DFT results

Compound, Space group, Case, Method, Remark, Result
cubic antiperovskite Ca3GeO, -, -, HSE06, -, energy at which optical absorption first reaches 10 per micrometre 1.434 eV; spectral reflectance at 589 nm 32.99 %; refractive index at 589 nm 3.303; k (589 nm) 1.096; refractive index at 193 nm 0.890; k (193 nm) 1.492
Sc6AgTeSe, P-62m, -, MACE-MPA-0 (machine-learned potential), without LO-TO splitting, ω_max(Γ) 227 cm-1
intermetallic MoGa, I41/amd, -, r²SCAN, -, ΔEf 0.12 eV atom⁻¹
CdAlF5, Immm, on the lattice of CuAlF5, r²SCAN, -, calculated band gap 6.20 eV